Calculated properties

With r2SCAN+rVV10, we obtain for the reaction Hf* + F* + C2H6(g) → Hf(C2H5)* + HF(g) at a top Hf atom (originally bonded to 6 F) on HfF₄ surface with (1̄11) orientation (1.78 nm² supercell) (remark: not checked against measurements) a reaction energy of the ligand's uptake of 2.36 eV.
With harmonic transition-state theory on rev-vdW-DF2, we obtain for dissociation of adsorbed AlH(CH₃)Cl into adsorbed AlHCl and CH₃ on the (101) surface of θ-CuAl₂, Al/Cu-terminated (remark: this method missed its lab check on barriers) a log10 of the forward rate constant in s⁻¹ (200 °C) of 6.8, a log10 of the forward rate constant in s⁻¹ (300 °C) of 7.8, a log10 of the forward rate constant in s⁻¹ (400 °C) of 8.5, a log10 of the backward rate constant in s⁻¹ (300 °C, per site at unit coverages) of 8.5 and a log10 of the reaction probability per collision from the gas (300 °C) of 0.0.
With DFT-PBEsol, we obtain for Zr at the [11̄00](112̄4) STGB in hcp Ru (tilt axis [11̄00], boundary plane (112̄4)) (Γ = 1/0.65 atoms/nm²) (remark: the same calculation in r2SCAN missed its lab check) a segregation energy from a substitutional site in bulk Ru (negative if bound) (most stable site) of -1.20 eV.
Calculations on a pair made of a Zn substitutional on Al and a Zn substitutional on Al in wurtzite aluminum nitride (charge 0, spin 1, about Cs symmetry, nucleus: Zn with 4 N at 1.97 to 2.20 Å, part of the defect, 2.2 Å from the atom with the most spin) with DFT-HSE06 (remark: sensitive to the k-mesh; the isotropic part lacks core polarization) yield an isotropic ⁶⁷Zn hyperfine coupling a of -25.5 MHz and an axial ⁶⁷Zn hyperfine coupling b (A∥ = a + 2b) of 4.49 MHz.
Calculations on atomic O adsorbed on Si-terminated PtSi(011) (axes b < a < c) precovered with 15.8 Si per nm² (supercell area of 1.58 nm²) with r2SCAN+rVV10//rev-vdW-DF2 (remark: the same calculation in rev-vdW-DF2 missed its lab check on clean surfaces; the search may have missed a lower arrangement of the layer) yield a formation energy (against H2O(g) and H2(g)) of -1.16 eV.
Calculations on Ga on Sn's site in rutile SnO2 (P42/mnm) (charge +1, no free-carrier scattering, 1e20 defects/cm³, averaged over directions) with r2SCAN + T-matrix and Boltzmann transport (remark: this method missed its lab check on dopants that give free carriers; the defect's scattering is probably a little low) yield a lattice thermal conductivity at 300 K (free paths limited by boundaries to 20 nm) of 9.70 W/(m K), a lattice thermal conductivity at 300 K (free paths limited by boundaries to 100 nm) of 16.4 W/(m K) and a lattice thermal conductivity at 300 K (free paths limited by boundaries to 1000 nm) of 24.3 W/(m K).
With binary-encounter-Bethe (BEB) theory on G0W0 levels//ωB97X-D3(BJ), we obtain for gaseous Si2H5Cl (name: chlorodisilane) (remark: not checked against measurements) a total electron-impact ionization cross section at 100 eV of 11.3 Å², a total electron-impact ionization cross section at 200 eV of 8.36 Å², a total electron-impact ionization cross section at 500 eV of 4.65 Å² and a total electron-impact ionization cross section at 1000 eV of 2.75 Å².
With DFT-r2SCAN, we obtain for an O atom (bonded to 3 Ga; 2.58 Å from the defect) at an O vacancy (charge +2; the missing O was bonded to 3 Ga; nearest metals Ga at 1.9 Å, Ga at 2.2 Å, Ga at 2.3 Å, Ga at 3.0 Å and Ga at 3.5 Å) in amorphous Ga-Zn-O with Ga:Zn = 5:1 (remark: such values missed their lab check; a learned potential made the glass) a quadrupole coupling C_Q of ¹⁷O of 4.72 MHz and a field-gradient asymmetry η of 0.04.
Calculations on a pair made of a missing Ga atom and a N substitutional on O in beta-gallium oxide (Ga site: 4-fold O coordination, mean distance 1.84 Å, O site: 3-fold Ga coordination, mean distance 1.87 Å, net moment 2 μB (q = 0) and 1 μB (q = -1)) with DD-r2SCAN (remark: one charge is never the lowest (negative U); the host also self-traps holes; such values missed their lab check) yield an emission width at 0 K (hole capture at charge -1) of 0.55 eV.
With RPBE, we obtain for a single Mn adatom on bare RuAl(110) (unreacted with the surface) (remark: the same calculation in r2SCAN+rVV10 missed its lab check) a binding energy against the free atom (positive if bound) of 2.96 eV.
Calculations on Ta(NtBu)(NEt2)3 adsorbed on a free monolayer of h-BN (associative (non-dissociative) adsorption at 0.74 nm⁻²) with ωB97M-V//r2SCAN+rVV10 (remark: not checked against measurements) yield an adsorption energy (negative if bound) of -1.16 eV.
With HSE06-D3(BJ)//r2SCAN+rVV10, we obtain for the etch step Br2(g) → Br (on 1 Ge) + Br (on 1 O) (Br2 breaking its Br-Br bond) on bare rutile GeO2(110) (1.07 nm² cell) (remark: sensitive to the slab's thickness) a calculated gap of the thin slab with its surface states (before the step) of 3.49 eV, a highest occupied level of the slab (before the step, relative to vacuum) of -9.17 eV, a lowest unoccupied level of the slab (before the step, relative to vacuum) of -5.68 eV and a calculated gap of the thin slab with its surface states (with the products adsorbed) of 2.60 eV.
Calculations on a pair made of a La substitutional on Hf and a F substitutional on O in hafnium silicate (I4₁/amd) (charge -1, spin 1/2, about Cs symmetry, nucleus: Si with 3 O at 1.64 to 1.65 Å and 1 F at 1.85 Å, with the most spin) with r2SCAN on HSE06 geometries (remark: this charge is never the stable one) yield a net spin on the atom (in its Voronoi cell) of 0.404 electrons.
With BEEF-vdW on rev-vdW-DF2 geometries, we obtain for an ordered monolayer of the carboxylic acid C7H5F9O2 (R-COOH → RCOO* + H*, R = 1H,1H,2H,2H-perfluorohexyl, H* on a surface anion) on alpha-phase Al₂O₃ with a clean exposed (0001) plane (2.04 molecules/nm², 2 per cell) (remark: not checked against measurements; includes a rearrangement of the surface; a surface atom has sunk, which raises the work function, and another form may be as low) a reaction energy per molecule (from the uncoated surface and the gas, negative if favourable) of -2.64 eV.
With DFT-PBEsol, we obtain for the band of the C-C stretch of CH3 bonded to C (mixed with the torsion of OH bonded to Si; the lower in wavenumber of 2 such; one mode per cell) at the reacting site after the step O-HfCl3* + tBuOH → O-HfCl2(OtBu)* + HCl (earlier: HfCl4 binds at O-H and loses Cl as HCl) on OH-terminated α-cristobalite SiO₂(101) with 4.9 single Si-OH groups per nm² (1.6 nm² surface cell) (remark: such values missed their lab check in r2SCAN+rVV10; the product may have lower forms) a harmonic wavenumber of 773 cm-1.
With DFT-r2SCAN, we obtain for an In atom (bonded to 6 O; 3.99 Å from the defect) at an O vacancy with one H 2.1 Å away (charge -1; as H on metal; the missing O was bonded to 1 In and 3 Zn; the metals nearest to the vacant site are Zn at 1.6 Å, Zn at 1.9 Å, In at 2.0 Å, Zn at 2.7 Å and Zn at 3.3 Å) in amorphous In-Ga-Zn oxide (In:Ga:Zn = 3:1:1) (remark: not checked against measurements; a learned potential made the glass; it may ionize in a larger cell; metals trap two of the electrons, and in HSE06 such forms are almost never as stable as charge +1; without the cell's charged background, about 0.2 eV higher per unit of positive charge; with the core hole its sign may differ) an initial-state In 1s binding-energy shift (relative to its element's mean in the defect-free film) of -0.04 eV and an initial-state In 1s binding-energy shift (relative to the same atom without the defect) of -0.22 eV.